| Crystal | Case | Method | Remark | Core-level Si 2p3/2 binding energy (from the Fermi level, calibrated to one measured line) [eV] |
|---|---|---|---|---|
| bare Ir(111) | Si atom (bonded to 2 H and 2 N) of intact adsorbed SiH2(NEt2)2, coverage 0.63 per nm² | r2SCAN ΔSCF on r2SCAN+rVV10 geometries | its lab check passed, but had no case like this; at best metastable, as a reacted form is lower; a charge-transfer final state, so the main line may lie higher | 100.78 |